Computed values

[r2SCAN meta-GGA] triclinic Sr2BC3N3 (P-1): calculated density = 3.17 g/cm³, atomization energy per atom = 5.67 eV per atom
[r2SCAN meta-GGA] Pt3Pb4Bi (P63/mmc): calculated density = 13.51 g/cm³, energy above the convex hull of competing phases = 35 meV/atom, atomization energy per atom = 4.05 eV per atom, density of states at the Fermi energy = 0.49 per eV per atom
[r2SCAN meta-GGA] cubic Sn2SiS4 (Fd-3m): calculated density = 3.94 g/cm³, energy above the convex hull of competing phases = 193 meV/atom, atomization energy per atom = 3.70 eV per atom, density of states at the Fermi energy = 0.22 per eV per atom [experiment: Sn2SiS4 (monoclinic, P21/c): density = 3.869 g/cm³ (X-ray density)]
[DFT (PBEsol)] TbLuCF2 (P3m1): calculated density = 9.08 g/cm³
[r²SCAN+rVV10] hexagonal GdOHS (P63mc): calculated density = 5.59 g/cm³, energy above the convex hull of competing phases = -14 meV/atom, atomization energy per atom = 5.39 eV per atom
[r2SCAN meta-GGA] SrIr3Cu2 (P6/mmm): calculated density = 13.07 g/cm³, atomization energy per atom = 5.28 eV per atom, density of states at the Fermi energy = 0.67 per eV per atom
[r2SCAN meta-GGA] orthorhombic Pb4AuCs3 (Pmmn): calculated density = 6.47 g/cm³, energy above the convex hull of competing phases = -34 meV/atom, atomization energy per atom = 2.49 eV per atom
[r2SCAN meta-GGA] Ti2Co4SnSi (R-3m): calculated density = 7.77 g/cm³, energy above the convex hull of competing phases = 21 meV/atom, atomization energy per atom = 5.03 eV per atom, density of states at the Fermi energy = 0.21 per eV per atom
[r2SCAN meta-GGA] tetragonal manganese(IV) oxide (I41/amd): calculated density = 4.76 g/cm³ [experiment: MnO2 (phase not stated): density = 5 g/cm³ (298 K)]
[r²SCAN+U] tetragonal FeMnOF3 (P-421m): calculated density = 4.27 g/cm³
[r2SCAN meta-GGA] Gd2Co2GeC (Immm): calculated density = 8.36 g/cm³, energy above the convex hull of competing phases = 63 meV/atom, atomization energy per atom = 5.26 eV per atom, density of states at the Fermi energy = 0.54 per eV per atom
[DFT (PBE)] tetragonal CuLiO (I4/mmm): calculated density = 4.10 g/cm³, atomization energy per atom = 3.95 eV per atom
[r²SCAN+U+rVV10] rhombohedral MoFeCl6 (R3): calculated density = 3.42 g/cm³, energy above the convex hull of competing phases = 55 meV/atom
[r2SCAN meta-GGA] orthorhombic FeMn3GeAs (Pmm2): calculated density = 6.88 g/cm³, atomization energy per atom = 3.78 eV per atom, density of states at the Fermi energy = 0.44 per eV per atom
[rev-vdW-DF2] cubic rubidium iodide (F-43m): calculated density = 2.55 g/cm³, energy above the convex hull of competing phases = 168 meV/atom [experiment: RbI (Fm-3m): density = 3.549 g/cm³ (single crystal, 300 K)]
[r2SCAN meta-GGA] tetragonal Co4Y3Si11 (P4mm): calculated density = 5.01 g/cm³, energy above the convex hull of competing phases = 39 meV/atom, atomization energy per atom = 5.13 eV per atom, density of states at the Fermi energy = 0.27 per eV per atom